Computed values

We ran harmonic transition-state theory on RPBE//rev-vdW-DF2 on the reaction HCOOH* → HCO* + OH* on Mo(110) precovered with 5.3 Cl per nm² (1.12 nm² cell) (remark: the layer rearranges into a higher form than its reference, and a lower one may exist) and found that its log10 of the forward rate constant in s⁻¹ at 200 °C is 10.5, its log10 of the forward rate constant in s⁻¹ at 300 °C is 11.0, its log10 of the forward rate constant in s⁻¹ at 400 °C is 11.3 and its log10(k_rev/s⁻¹) at 300 °C, per site at unit coverages is -0.1. We ran r2SCAN ΔSCF on r2SCAN+rVV10 geometries on a surface O atom (bonded to Si, and to Y of the adsorbate; level with the adsorbate-free surface's top heavy atom; one of 2 alike) beside the adsorbed product of the step Y-O-H* + HfCl4 → Y-O-HfCl3* + HCl (earlier: YCp3 binds at O-H and loses Cp as CpH, then H2O replaces the grafted group's Cp with OH, releasing CpH (twice)) on α-cristobalite SiO2(101) with 4.9 Q³ silanols/nm² (at a coverage of 0.61/nm²) (remark: its lab check passed, but had no case like this; one OH had gained or lost an atom beforehand, which the equation doesn't show; the product may have lower forms) and found that its binding energy E_b of the oxygen 1s level with respect to the vacuum level of the surface without adsorbates (calibrated to one measured line) is 536.09 eV, its ΔE_B(O 1s) relative to the substrate line is -1.88 eV, its O 1s XPS shift due to initial-state effects, measured from the substrate's own peak is -1.41 eV and its relaxation contribution to the O 1s chemical shift with respect to the substrate peak is -0.47 eV. When the vacancy–vacancy complex (v(O)–v(Zn)) in ZnGaInO4 (P2/m, no. 10) (Ga and Zn ordered in rows, charge +1, spin 1/2, on the O site with 2 Ga and 2 Zn at a mean 1.99 Å, about C1 symmetry, nucleus: Ga with 4 O at 1.84 to 1.96 Å, 3.84 Å from the atom with the most spin) is calculated with r2SCAN on HSE06 geometries (remark: the sign means little, as η is near 1), the ⁶⁹Ga quadrupolar coupling constant C_Q is 19.0 MHz. When a pair of neutral C and Nb atoms in vacuum (lowest-energy electronic state found) is calculated with scalar-relativistic r2SCAN, the ε_HOMO(R = 0.9 Å) is -2.80 eV, the ε_HOMO(R = 1 Å) is -3.36 eV, the ε_HOMO(R = 1.1 Å) is -3.11 eV, the ε_HOMO(R = 1.2 Å) is -3.11 eV, the ε_HOMO(R = 1.3 Å) is -3.26 eV and the ε_HOMO(R = 1.4 Å) is -3.50 eV. When adsorbed atomic C on the (0001) surface of Ru (P63/mmc) (unreconstructed, with the A step (close-packed, with a square microfacet), on the vicinal (01-19) surface with terraces 10.5 Å wide on average, between A and B steps in turn, one C per 8.1 Å of step) is calculated with PBEsol (remark: not checked against measurements), the energetic preference for the best step site over the best terrace site (positive for accumulation at steps) is 0.17 eV, the step energy change Δβ per unit length (C moved from terrace to step) is -22 meV/Å, the log10 enrichment factor of the preferred step site over the preferred terrace site from dilute-limit Boltzmann statistics at 25 °C is 2.9, the log10 enrichment factor of the preferred step site over the preferred terrace site from dilute-limit Boltzmann statistics at 200 °C is 1.9 and the log10 enrichment factor of the preferred step site over the preferred terrace site from dilute-limit Boltzmann statistics at 400 °C is 1.3. We ran r2SCAN + T-matrix and Boltzmann transport on interstitial B in GaN (charge state +3, free-carrier scattering neglected, directionally averaged) (remark: this method missed its lab check on dopants that give free carriers; the defect's scattering is probably a little low) and found that its critical defect concentration for a 10% drop in κ_L at 300 K is 1.6e+18 cm^-3 and its critical defect concentration for a 50% drop in κ_L at 300 K is 2.6e+19 cm^-3. When hydrogen interstitial (H_i) in a-In-Ga-Zn-O with In:Ga:Zn = 2:1:1 (S4 (171-atom structural model)) is calculated with DD-PBE0 (remark: a learned potential made the glass; not checked against measurements), the level depth E_C − ε(+1/-1) with each charge at its own most stable site (charge -1 limited to the hydride form) is -0.54 eV and the E_C − ε(+1/-1) with each charge state at its lowest-energy site is -0.27 eV. When the reaction cyclo[CCHCHCHCH]* → cyclo[CCCHCHCH]* + H* on Mo/Si-terminated tetragonal MoSi2(110) is calculated with rev-vdW-DF2 (remark: not checked against measurements), the Δ_rE for separately adsorbed species is -0.57 eV.